## NdPt2 in Fd-3m
r2SCAN results
electronic density of states at the Fermi level N(EF): 0.28 per eV per atom